Task: estimate the LDA result for the Li_i^{0} defect in chalcopyrite LiInTe2 (32-site supercell, all Δμ = 0 relative to the elemental phases) (remark: doubtful: it includes the strain energy of another functional's geometry).
Answer: formation energy -0.45 eV